First-principles data

Formula	Symmetry	Case	Theory	Strain energy [meV atom⁻¹]	Shear stress τ [GPa]
LaSO	Cmce	+1.2% shear strain between [100] and [001]	GGA-PBEsol	0.281	0.402